4H-silicon carbide (space group P6<sub>3</sub>mc), C vacancy defect neighboring substitutional Sc on the Si site (Vac<sub>C</sub>–Sc<sub>Si</sub>), at the h site of C and the k site of Si, spin moment 0 μB in charge state +1 and 1 μB in charge state 0 by HISS (remark: such barriers missed their lab check, and real ones can be far lower) → Marcus capture barrier (electron capture at charge +1) 0.78 eV, classical capture barrier from the configuration-coordinate curves (hole capture at charge 0) 0.77 eV, Marcus capture barrier (hole capture at charge 0) 0.77 eV
N<sub>2</sub> adsorbed on Mo(110) with a precoverage of 2.7 CH<sub>2</sub>CHCH<sub>2</sub> nm⁻², in-plane cell area 1.12 nm² by optB88-vdW//rev-vdW-DF2 (remark: the same calculation in rev-vdW-DF2 missed its lab check on clean surfaces) → adsorption energy (negative if bound) -1.59 eV, change in adsorption energy from the clean surface (positive if weaker) -0.09 eV
HfO<sub>2</sub> with the monoclinic P21/c structure and 12.5% cationic substitution by Ti, film constrained in plane to the (001) net of the polar phase, biaxially strained by 0%, own lowest-energy orientation, alloy modeled by one Hf<sub>28</sub>Ti<sub>4</sub>O<sub>64</sub> SQS by HSE06 on r2SCAN+rVV10 geometries (remark: not checked against measurements) → energy relative to the polar Pca21 film -62.3 meV per formula unit
reaction CHNH<sub>2</sub>* → NH<sub>2</sub>* + CH* on Al/Cu-terminated η2-CuAl(001) (axes b < c < a) by harmonic transition-state theory on optB88-vdW//rev-vdW-DF2 (remark: the same calculation in rev-vdW-DF2 missed its lab check on barriers) → log10 of the forward rate constant in s⁻¹ (200 °C) 5.1, log10 of the forward rate constant in s⁻¹ (300 °C) 6.7, log10 of the forward rate constant in s⁻¹ (400 °C) 7.8, log10 of the backward rate constant in s⁻¹ (300 °C, per site at unit coverages) -1.2